Calculated properties

The neutral Si self-interstitial (Si_i) in ordered Hf0.25Zr0.5Ti0.25Si [Pm, No. 6] (32-atom cell, from the pure elements) was studied in r2SCAN+D3(BJ)-ATM, where its defect formation energy equals 4.1 eV.
Within rev-vdW-DF2, a neutral Mo-on-Se antisite (Mo_Se) (site 1 of 4) in ordered W0.75Mo0.25Se2 [Pmm2, No. 25] (24-atom cell, from the pure elements) is found to have a defect formation energy of 5.0 eV.
Within DFT-LDA, a neutral Sn vacancy defect (v_Sn) (site 1 of 3) in ordered Sn0.5Ge0.5 [P3m1, No. 156] (24-atom cell, Ge-rich) is found to have a defect formation energy of 2.7 eV.
A neutral Mo vacancy defect (v_Mo) (next to 6 S) in ordered MoS1.5Se0.5 [P3m1, No. 156] (24-atom cell, from the pure elements) was studied in PBE+D3(BJ), where its defect formation energy equals 6.9 eV.
Within MACE-MPA-0+D3(BJ) (machine-learned potential), a neutral Mo vacancy defect (v_Mo) (site 3 of 3) in ordered W0.25Mo0.75S2 [Pmm2, No. 25] (24-atom cell, from the pure elements) is found to have a defect formation energy of 5.6 eV.
Within PET-MAD-S 1.6 (machine-learned potential), a neutral interstitial H atom (H_i) in hexagonal hafnium diboride (under +1.6% of biaxial strain in the (0001) plane, 24-atom cell, Hf-rich) is found to have a defect formation energy of 1.3 eV.
Within GGA-PBEsol, a neutral Ag-on-As antisite (Ag_As) (next to 3 Ag) in Sr2PtAgAs2 [P-6m2, No. 187] (24-atom cell, from the pure elements) is found to have a defect formation energy of 1.9 eV.
A neutral Zr vacancy defect (v_Zr) in cubic BZO (40-atom cell, from the pure elements) was studied in SevenNet-0 (machine-learned potential), where its defect formation energy equals 15.6 eV.
Within r²SCAN, a neutral S vacancy defect (v_S) (next to 1 Cd and 3 Zn) in ordered Cd0.75Zn0.25S0.5Se0.5 [P3m1, No. 156] (32-atom cell, from the pure elements) is found to have a defect formation energy of 3.1 eV.
Within PET-OMat-S (machine-learned potential), a neutral Zn-on-Al antisite (Zn_Al) in ordered ZnGa0.5Al1.5O4 [R-3m, No. 166] (28-atom cell, from the pure elements) is found to have a defect formation energy of 5.7 eV.
A neutral Si vacancy defect (v_Si) (site 2 of 2) in ordered Mg0.5Zn0.5SiN2 [Pc, No. 7] (32-atom cell, from the pure elements) was studied in r2SCAN+D3(BJ) (remark: doubtful: it includes the strain energy of another functional's geometry), where its defect formation energy equals 11.5 eV.
A neutral Ba vacancy defect (v_Ba) in rock-salt barium sulphide [Fm-3m, No. 225] (32-atom cell, S-rich) was studied in GGA-PBEsol (remark: doubtful), where its defect formation energy equals 3.0 eV.
A neutral Al vacancy defect (v_Al) in H-phase Ti2AlC (32-atom cell, from the pure elements) was studied in GGA-PBE, where its defect formation energy equals 2.9 eV.
A neutral Na vacancy defect (v_Na) in ordered Cs0.5Na0.5HO [Pm, No. 6] (48-atom cell, from the pure elements) was studied in MS2 (remark: doubtful: it includes the strain energy of another functional's geometry), where its defect formation energy equals 3.1 eV.
Within PET-OMat-S (machine-learned potential), a neutral Ga-on-Sb antisite (Ga_Sb) (site 7 of 7) in Ga4Al3Sb7 [R3m, No. 160] (42-atom cell, from the pure elements) is found to have a defect formation energy of 1.5 eV.
Within PET-OMAD-S (machine-learned potential), a neutral Si-on-Ge antisite in RuNiGeSi [P21] (32-atom cell, from the pure elements) is found to have a defect formation energy of -0.7 eV.
A neutral P-on-As antisite (P_As) in In4N2PAs [I-42m, No. 121] (32-atom cell, from the pure elements) was studied in GGA-PBEsol, where its defect formation energy equals -0.2 eV.
A neutral interstitial B atom (B_i) in palladium [Fm-3m, No. 225] (27-atom cell, from the pure elements) was studied in PET-OMAD-S (machine-learned potential), where its defect formation energy equals -1.0 eV.
Within r²SCAN, a neutral B vacancy defect (v_B) (site 2 of 2) in TiNbB2 [Amm2, No. 38] (28-atom cell, from the pure elements) is found to have a defect formation energy of 3.5 eV.
A neutral C vacancy defect (v_C) (next to 2 Hf and 4 Zr) in ordered Hf0.5Zr0.5C [P4/mmm, No. 123] (32-atom cell, from the pure elements) was studied in PET-OMAD-S (machine-learned potential), where its defect formation energy equals 1.4 eV.
A neutral Ti vacancy defect (v_Ti) in ordered Zr0.75Ti0.25C [Pm-3m, No. 221] (32-atom cell, from the pure elements) was studied in r²SCAN, where its defect formation energy equals 8.3 eV.
Within GGA-PBEsol, a neutral N interstitial in MnTe [Cmc21] (32-atom cell, Mn-rich) is found to have a defect formation energy of 0.0 eV.
The neutral O self-interstitial (O_i) in rock-salt magnesia (54-atom cell, Mg-rich) was studied in SevenNet-0 (machine-learned potential), where its defect formation energy equals 8.0 eV.
A neutral Se vacancy defect (v_Se) (next to 3 W) in NbWS2Se2 [P3m1, No. 156] (24-atom cell, from the pure elements) was studied in PBE+D3(BJ), where its defect formation energy equals 3.4 eV.
A neutral Ni vacancy defect (v_Ni) in CoNiCu [I4mm, No. 107] (27-atom cell, from the pure elements) was studied in PET-OMat-S (machine-learned potential), where its defect formation energy equals 1.6 eV.
A neutral Nb-on-Hf antisite (Nb_Hf) in HfNbCN [R3m, No. 160] (28-atom cell, from the pure elements) was studied in r²SCAN, where its defect formation energy equals 1.3 eV.
A neutral Bi vacancy defect (v_Bi) (site 2 of 2) in a sheet of GeBi2Te4 (under +1% of biaxial strain in its plane, 28-atom cell, from the pure elements) was studied in GGA-PBE (remark: doubtful: it includes the strain energy of another functional's geometry), where its defect formation energy equals 1.9 eV.
Within GGA-PBEsol, a neutral Si vacancy (site 4 of 4) in WMo3Si8 [C2/m] (36-atom cell, from the pure elements) is found to have a defect formation energy of 3.2 eV.
A neutral O vacancy defect (v_O) (4-fold site) in monoclinic lithium metaborate (32-atom cell, from the pure elements) was studied in GGA-PBEsol, where its defect formation energy equals 6.6 eV.
A neutral S-on-Ta antisite (S_Ta) (next to 6 S) in WTaS3Se [P3m1, No. 156] (36-atom cell, from the pure elements) was studied in DFT-LDA (remark: doubtful: it includes the strain energy of another functional's geometry), where its defect formation energy equals 5.2 eV.
Within SevenNet-0 (machine-learned potential), a neutral interstitial Li atom (Li_i) in ordered In0.5GaAl0.5O3 [R3, No. 146] (40-atom cell, from the pure elements) is found to have a defect formation energy of -0.6 eV.
Within MACE-MPA-0 (machine-learned potential), a neutral interstitial He atom (He_i) in Nb3S4 [P6_3/m, No. 176] (28-atom cell, S-rich) is found to have a defect formation energy of -0.2 eV.